When Ba5AsP7 [Cm] is calculated with r²SCAN+D4, the calculated band gap Eg is 1.00 eV.
We ran r2SCAN meta-GGA on T2-MgAl2C2 [P-3m1] and found that its calculated band gap Eg is 2.12 eV.